Calculated properties

HSE gives CdMg<sub>4</sub>S<sub>5</sub> [I-4m2] a theoretical band-gap energy of 3.74 eV.
DD-RSH-CAM with spin-orbit coupling predicts that Y<sub>2</sub>SO<sub>6</sub> [P2<sub>1</sub>2<sub>1</sub>2<sub>1</sub>] has a theoretical band-gap energy of 7.08 eV.
r²SCAN predicts that Y<sub>2</sub>Ge [Pnma] has a theoretical band-gap energy of 0.00 eV.
HSE predicts that 1T-VCl<sub>2</sub> has a theoretical band-gap energy of 4.33 eV.
GGA-PBEsol predicts that ZrSi2-type HfSi<sub>2</sub> has a theoretical band-gap energy of 0.00 eV. In experiments on it, the band gap is 0 eV (metallic, no gap).
r²SCANh gives La2Bi4O9 [C2] a theoretical band-gap energy of 2.59 eV.
PBE0 gives K2Cd2Si2O7 [P-31m] a theoretical band-gap energy of 5.11 eV.
DD-RSH-CAM with spin-orbit coupling gives SnZnAsP [I2<sub>1</sub>2<sub>1</sub>2<sub>1</sub>] a theoretical band-gap energy of 1.15 eV.
HSE predicts that Ca<sub>2</sub>BaO<sub>3</sub> [P-3m1] has a theoretical band-gap energy of 3.86 eV.
HSE predicts that LiAsF<sub>6</sub> [R-3] has a theoretical band-gap energy of 8.41 eV.
HSE predicts that TeI<sub>3</sub>Cl [Pmn2<sub>1</sub>] has a theoretical band-gap energy of 1.64 eV.
r²SCAN predicts that MoWNb<sub>2</sub> [Fm-3m] has a theoretical band-gap energy of 0.00 eV.
HSE predicts that L-Mg<sub>2</sub>NF has a theoretical band-gap energy of 3.60 eV.
an optimally tuned hybrid with spin-orbit coupling gives GaScO<sub>3</sub> [Pna2<sub>1</sub>] a theoretical band-gap energy of 6.21 eV.
r²SCAN gives Sn<sub>2</sub>CuBa [Cmcm] a theoretical band-gap energy of 0.00 eV.
G0W0 with spin-orbit coupling predicts that monoclinic Al<sub>2</sub>Lu<sub>4</sub>O<sub>9</sub> has a theoretical band-gap energy of 6.36 eV.